- monoclinic potassium magnesium zirconium sulfide (K$_{2}$MgZrS$_{4}$) [P2/m]: r²SCAN bulk modulus 51 GPa
- AuCuIn4 [P4/mmm]: HSE bulk modulus 65 GPa
- In3Ga2AlN6 [R3]: GGA-PBEsol bulk modulus 157 GPa
- monoclinic strontium manganese fluoride (SrMn$_{2}$F$_{6}$) [C2/m]: GGA-PBEsol (remark: not the ground state) bulk modulus 51 GPa
- tetragonal intermetallic MoRh$_{3}$Al$_{2}$ [P4/mmm]: PET-OMat-S (machine-learned potential) bulk modulus 214 GPa
- rhombohedral WSiC$_{2}$ [R3m]: PET-MAD-S 1.6 (machine-learned potential) bulk modulus 237 GPa
- Pt2AuZn7 [P3m1]: GGA-PBEsol bulk modulus 120 GPa
- orthorhombic scandium telluride (Sc$_{3}$Te) [Cmcm]: SevenNet-l3i5 (machine-learned potential) bulk modulus 68 GPa
- rhombohedral intermetallic Ni$_{2}$CuSn$_{4}$ [R$\bar{3}$m]: GGA-PBEsol bulk modulus 102 GPa
- monoclinic ordered Ta$_{2}$Se$_{1.5}$S$_{1.5}$ [Pm]: r²SCAN bulk modulus 83 GPa
- orthorhombic ordered PbSe$_{0.25}$Te$_{0.75}$ [Cmmm]: r²SCAN bulk modulus 44 GPa
- Sr2In2Al [C2/m]: GGA-PBEsol bulk modulus 38 GPa
- Fe5Co2Rh [I4/mmm]: DFT-LDA bulk modulus 236 GPa
- tetragonal intermetallic MnFePtAl$_{3}$ [I4/mmm]: PET-OMat-S (machine-learned potential) bulk modulus 166 GPa
- rhombohedral intermetallic CoCu$_{4}$ [R$\bar{3}$m]: MEAM (force field) bulk modulus 161 GPa
- monoclinic intermetallic V$_{9}$Mo [C2/m]: MACE-MPA-0 (machine-learned potential) bulk modulus 192 GPa